Calculated properties

TM gives Nb2TaZr (Fm-3m) a D(E) averaged from about 0.2 eV below to about 0.2 eV above E_F of 1.656 states/eV per atom and a Fermi velocity averaged over the Fermi surface of 4.428 10⁵ m/s.
r²SCAN predicts that MgPd2Y (Fm-3m) (using the MgYAu2 cell parameters) has a theoretical E_gap of 0.0 eV.
GGA-PBEsol predicts that BaCSnSr2 (P4/mmm) has an E_f of 0.0 eV atom⁻¹.
DD-PBE0 predicts that Cl7RbSc2 (Cmmm) (+1.5% (001) biaxial strain) has a theoretical minimum direct energy gap of 5.033 eV.
GGA-PBEsol gives Rh2O3(II)-type gallium(III) oxide a total (electronic + ionic) dielectric constant of 17. Experiment gives Ga2O3 (β, monoclinic, C2/m) a static permittivity of 10.
GGA-PBEsol predicts that SrSi2 (strontium disilicide) (P63/mmc) has an electron-phonon resistivity at 300 K of 29 micro-ohm cm.
r²SCAN predicts that CaF6W (Fm-3m) has a length of lattice vector a of 8.411 Å, a mass per unit volume of 3.772 g/cm^3 and an average nearest-neighbour interatomic distance of 1.997 Å.
HSE gives CN2Ti4 (I4/mmm) a mean atomic volume of 11 A^3/atom.
DFT-LDA predicts that Al3O6Sc (P-6m2) has a theoretical minimum direct energy gap of 3.107 eV.
r²SCAN predicts that Al7As3P2Sb2 (R3m) (+3% (10-10) biaxial strain) has a mean atomic volume of 25 A^3/atom.
DD-r2SCANH gives Al2N3Sc (I-4m2) (at 10 gigapascals) a theoretical E_gap of 4.2 eV.
GGA-PBEsol predicts that As5B2In3 (I-4m2) has a lowest zone-centre optic mode frequency (negative when imaginary) of 26.94 cm-1.
GGA-PBEsol gives S3Sn2Sr (P-3m1) a single-crystal elastic constant C13 of 45.95 GPa, a single-crystal elastic constant C33 of 86.80 GPa, a single-crystal elastic constant C44 of 47.73 GPa, a VRH Poisson's ratio of 0.272, an aggregate compressional wave velocity V_P of 4.654 km/s and a transverse elastic wave velocity in the polycrystal of 2.605 km/s.
HSE predicts that orthorhombic chromium monoboride (+2.25% shear, axes [001] and [010]) has a lowest zone-centre optic mode frequency (negative when imaginary) of 281.1 cm-1.
DFT-LDA predicts that Mn2B (dimanganese boride) (I4/mcm) (using the Co2B cell parameters) has a D(E) averaged from about 0.2 eV below to about 0.2 eV above E_F of 0.852 states/eV per atom.
HSE predicts that Hg3BeSeTe3 (Pmm2) has a length of lattice vector a of 4.380 Å, a b of 8.760 Å, a cell parameter along the c axis of 6.295 Å, a mass per unit volume of 7.375 g/cm^3 and an average nearest-neighbour interatomic distance of 2.571 Å.
B1WC gives Lu2ZnTiO6 (R-3) a mean atomic volume of 11 A^3/atom.
GGA-PBEsol predicts that Hf3Al2B4 (R32) has a lowest zone-centre optic mode frequency (negative when imaginary) of 114.2 cm-1.
M06-SX gives MoNb2Pt (P4/mmm) a theoretical E_gap of 0.0 eV.
r²SCAN gives Mg2Pd (I4/mcm) an E_f of -0.5 eV atom⁻¹.
GFN1-xTB (tight binding) gives AlAs2Ga4P3 (R3m) (+3% (10-10) biaxial strain) a mean atomic volume of 24 A^3/atom.
GGA-PBEsol predicts that SrZn2GaGe (Imm2) has a lowest zone-centre optic mode frequency (negative when imaginary) of 68.03 cm-1, an EPC constant λ of 0.302 and an electron mean free path at 300 K of 13.38 nm.
HSE06+BSE predicts that NaCl-type barium oxide (+1.2% (001) biaxial strain) has a n(589 nm) with excitonic effects of 2.165. Experimentally, unstrained BaO (Fm-3m) has a refractive index of 1.98 (at 589 nm, made by fusion).
r²SCAN predicts that Al2AsSb (Pmn21) (at 4.5 gigapascals) has a length of lattice vector a of 4.095 Å, a b of 7.105 Å, a cell parameter along the c axis of 6.731 Å, a mass per unit volume of 4.251 g/cm^3, an average nearest-neighbour interatomic distance of 2.465 Å and a shortest Sb–neighbor distance in the first coordination shell of 2.582 Å.